BaMgInGa₂ in F222 by r²SCAN => heat of formation -0.49 eV/atom
Ti₂Co₃NiSi₄ in C222 by HISS => calculated band gap Eg 0.00 eV
ZrRhPdAg in Pmmm by HSE06 => near-Fermi-level density of states (DOS, window half-width ≈ 0.2 eV) 0.156 states/eV per atom, mean Fermi speed 5.201 10⁵ m/s
MgNbFeAl in F4̄3m by N12 => lowest Γ-point phonon frequency excluding acoustic modes (imaginary reported as negative) 207.1 1/cm, signed birefringence (nε − nω) 0.000
TeSe₃O in P1 by PBEsol => average volume per atom 23.9 A^3/atom
IrCoAl₂ in P4/mmm by TASK => net spin moment 0.10 μ_B/atom
PdCuAuIn in Pmmm by vdW-DF-cx => average volume per atom 16.1 A^3/atom
InGaAs₂ in Pmm2 by PET-OMat-S (machine-learned potential) => average volume per atom 21.7 A^3/atom